First-principles data

compound  symmetry  theory  remark  formation enthalpy [eV/atom]
VMoSi4  C2/m  r2SCAN  -  -0.43
AlSi2HS  P3m1  rev-vdW-DF2  -  -0.36
ordered Mo0.5W0.5V2  F-43m  MACE-MPA-0 (machine-learned potential)  -  -0.01
AsTe2  C2/m  LAK  doubtful: it includes the strain energy of another functional's geometry  0.17
Na2CuAsSe4  I-42m  r2SCAN  -  -0.51
Ni2GaGe  P63/mmc  LDA  doubtful: it includes the strain energy of another functional's geometry  -0.31
ordered In0.75Al0.25Sb  P-4m2  r2SCAN+D4+SOC  -  -0.22
HfPdGe2  P4/mmm  N12  -  -0.61